DFT results

compound; system; functional; remark; ⁶⁷Zn isotropic hf coupling [MHz]; smallest-magnitude principal value of the ⁶⁷Zn hyperfine tensor [MHz]; principal value of A(⁶⁷Zn) with the second-largest magnitude [MHz]; largest-magnitude principal value of the ⁶⁷Zn hyperfine tensor [MHz]
am-InGaZnO4; "Zn atom (neighbours O at 1.99, 1.99, 1.99 and 2.00 Å; nearest metal Zn at 2.81 Å; 4.59 Å from the defect) at an O vacancy (charge +1; the missing O was bonded to 1 In, 1 Ga and 2 Zn; nearest metals Ga at 1.9 Å, Zn at 2.3 Å, In at 2.4 Å, Zn at 2.4 Å and In at 3.6 Å)"; r2SCAN meta-GGA; "not checked against measurements; a learned potential made the glass; it may ionize in a larger cell; the isotropic part lacks core polarization; this form is never the stable one in HSE06"; 20.3; 19.5; 19.7; 21.7